compound & case & method & remark & result \\
\hline
Ti-for-Zr substitution in a freestanding 1T-phase ZrSe$_{2}$ monolayer & - & r2SCAN+rVV10 & such values missed their lab check & transition level above valence band (+2/0) -0.58 eV; transition level below conduction band (+2/0) 1.42 eV; transition level relative to the vacuum level (+2/0) -6.57 eV; transition level above valence band (0/-1) 0.87 eV; transition level below conduction band (0/-1) -0.03 eV; transition level relative to the vacuum level (0/-1) -5.12 eV \\
free-standing β-Ga$_{2}$O$_{3}$ (010) slab (C2/m phase) with 10 cation layers & indexing cell 12.2 Å × 3.0 Å × 5.8 Å, HF uptake of 7 per 69 Å² per side & r2SCAN on r2SCAN+rVV10 geometries & not checked against measurements & surface energy (mean of both faces, relative to the crystal and free HF at 0 K) -1.1 J/m²; energy relative to the bulk β (C2/m) phase and free HF at 0 K -233.8 meV per cation; energy change from the bare film (per HF taken up, negative if favorable) -1.610 eV \\
gas-phase reaction Cu(OtBu) → Cu + OtBu & - & PBE0-D3(BJ) & not checked against measurements & bond dissociation enthalpy at 298 K 236.6 kJ/mol; reaction entropy at 298 K and 1 bar 125 J/(mol K) \\
AlN (wurtzite), Mg content 16.7% and Si content 16.7% of cation sites & (0001) film, ε$_{xx}$ = ε$_{yy}$ = +2%, single SQS cell (Al$_{32}$Mg$_{8}$Si$_{8}$N$_{48}$) & r2SCAN+rVV10 & this method missed its lab check & electromechanical coupling kt² 12.0 % \\
HfI4 adsorbed on bare Cu(111) & coverage 1.14 per nm², intact & rev-vdW-DF2 & the same calculation in r2SCAN+rVV10 missed its lab check & adsorption energy (negative if bound) -2.21 eV \\
amorphous 5:1:3 indium-gallium-zinc oxide & In atom (neighbours O at 2.11, 2.12, 2.12, 2.14 and 2.15 Å; nearest metal Ga at 3.04 Å; 4.42 Å from the defect) at an O vacancy (charge +1; the missing O was bonded to 3 In and 1 Zn; nearest metals Zn at 1.9 Å, In at 2.1 Å, In at 2.2 Å, In at 2.8 Å and Zn at 3.0 Å) & r2SCAN & not checked against measurements; a learned potential made the glass; it may ionize in a larger cell; this method's Ga and In couplings were 30 to 70% too small in two measured radicals; the isotropic part lacks core polarization; this form is never the stable one in HSE06 & isotropic ¹¹⁵In hyperfine coupling 202 MHz; principal ¹¹⁵In hyperfine value (smallest in size) 198 MHz; principal ¹¹⁵In hyperfine value (middle in size) 198 MHz; principal ¹¹⁵In hyperfine value (largest in size) 210 MHz \\
N(CH$_{3}$)$_{2}$* + N$_{2}$H$_{4}$* → HN(CH$_{3}$)$_{2}$* + NH$_{2}$NH* on W(110) & - & optB88-vdW//rev-vdW-DF2 & not checked against measurements & reaction energy (each species adsorbed separately) -0.62 eV \\
dissociation of [VO$_{2}$F(OH)]⁻ into [VO$_{3}$F]²⁻ and H⁺ in water & - & ωB97M-V/SMD//B3LYP-D4 with no outer waters and a literature proton hydration energy & this method missed its lab check; the method's mean absolute error on like measurements is 4.1 log units & pKa at 25 °C 12.5; standard Gibbs energy of reaction at 25 °C 71.4 kJ/mol \\